Calculations on Al2Se3 (R-3m) with HSE06 yield a calculated E_gap of 1.1 eV. Experimentally, Al2Se3 (defect wurtzite, P63mc) has a band gap of 3.1 eV (300 K).

Calculations on the (301) surface of Zr4TaAl3 (I4/mcm) with r2SCAN yield an E_vac − EF of 3.8 eV.